First-principles data

HISS run on beta-Ga2O3 (space group C2/m), Re on Ga's site, on the Ga site with 6 O neighbours at a mean 2.00 Å, net spin 0 μB at charge +4 and 1 μB at charge +3, in a metastable form at charge +4 finished: mass-weighted displacement ΔQ between the charge states (+4/+3) = 3.24 amu^½ Å, largest displacement of an atom between the charge states (+4/+3) = 0.25 Å
HISS run on zinc-blende GaAs (space group F-43m), N on As's site next to interstitial H, net spin 0 μB at charge +1 and 1 μB at charge 0 finished: mass-weighted displacement ΔQ between the charge states (+1/0) = 3.93 amu^½ Å, largest displacement of an atom between the charge states (+1/0) = 0.43 Å
HISS run on bixbyite In2O3 (space group Ia-3), As(O) defect, spin magnetic moments of 1 and 0 μB in charge states +2 and +1, respectively (remark: it has rearranged away from the named sites; one charge is never the lowest (negative U)) finished: mass-weighted displacement ΔQ between the charge states (+2/+1) = 2.78 amu^½ Å, largest displacement of an atom between the charge states (+2/+1) = 0.13 Å
HISS run on beta-Si3N4 (space group P63/m), H(i)–V(N) complex, N sublattice position coordinated by 3 Si atoms, mean separation 1.74 Å, total spin magnetization 0 μB (charge state 0), 1 μB (charge state -1), metastable state of the 0 defect (remark: one charge is never the lowest (negative U)) finished: mass-weighted displacement ΔQ between the charge states (0/-1) = 2.57 amu^½ Å, largest displacement of an atom between the charge states (0/-1) = 0.65 Å
hybrid DFT (HSE06) run on an O vacancy near the interface of orthorhombic HfO2(100) on amorphous SiO2, 0.6 Å into the amorphous SiO2 from interface 1, at a site bonded to 1 Hf + 1 Si (remark: one site in one model; this method missed its lab check; includes rebonding) finished: mass-weighted displacement ΔQ between the charge states (+2/0) = 18.1 amu^½ Å
DD-r2SCAN run on alpha-quartz SiO2 (space group P3221), interstitial B, net spin 1 μB at charge 0 and 0 μB at charge -1, in a metastable form at charge -1 (remark: one charge is never the lowest (negative U)) finished: mass-weighted displacement ΔQ between the charge states (0/-1) = 7.35 amu^½ Å, largest displacement of an atom between the charge states (0/-1) = 0.80 Å
hybrid DFT (HSE06) run on alpha-Al2O3 (space group R-3c), N(i) defect, spin magnetic moments of 0 and 1 μB in charge states +3 and +2, respectively (remark: the same atoms are lower as another defect) finished: mass-weighted displacement ΔQ between the charge states (+3/+2) = 3.94 amu^½ Å, largest displacement of an atom between the charge states (+3/+2) = 0.56 Å
DD-r2SCAN run on 4H-SiC, P(C)–As(Si) complex, C on h and Si on k, m = 0 μB at charge +2, m = 1 μB at charge +1, q = +2 in a metastable configuration (remark: the same atoms are lower as another defect; one charge is never the lowest (negative U); the pair isn't bound at some charges) finished: mass-weighted displacement ΔQ between the charge states (+2/+1) = 2.27 amu^½ Å, largest displacement of an atom between the charge states (+2/+1) = 0.23 Å